Calculated properties

Compound  Symmetry  Theory  Result
Sr2Ga3Ge  Fmmm  r2SCAN  mean atomic volume 25.2 Å3/atom
LaNi₂Ir intermetallic  R3m, rhombohedral  r2SCAN  width of the energy range where the principal components of Re ε differ in sign 0.00 eV; mean imaginary part of the interband dielectric function from 800 to 2500 nm 36
Co₂CuSi₂ (cobalt copper silicide)  P4/mbm, tetragonal  r2SCAN  partial DOS of Co 3d states at EF per eV and Co atom 0.38; partial DOS of Cu 3d states at EF per eV and Cu atom 0.045; partial DOS of Si 3p states at EF per eV and Si atom 0.11
B₃Ga₂Li₂O₉Rb  P2/c, monoclinic  r2SCAN  principal EFG component Vzz at the Rb site 4.38 ×10²¹ V/m²; Rb quadrupolar asymmetry parameter ηQ 0.62; modulus of the rubidium nuclear quadrupole coupling e²Qq/h 14.1 MHz; highest-frequency Rb NQR line 7.51 MHz; principal EFG component Vzz at the Li site -0.157 ×10²¹ V/m²; Li quadrupolar asymmetry parameter ηQ 0.52